Computed values

With B3LYP-D4/C-PCM with 12 explicit outer waters, we obtain for the [Ti(C3H2O4)(OH)3(H2O)]⁻ anion in water (octahedral, singlet, ligand bound by 2 carboxyl O; ligand, in any protonation state: malonate) a mean Ti–O_carboxyl distance of 2.045 Å, a ⟨r(Ti–OOH)⟩ of 1.852 Å, a mean Ti–O(water) bond distance of 2.297 Å, a no. of H-bonds donated to outer H₂O of 4 and a number of solute–outer water hydrogen bonds with the solute as acceptor of 8.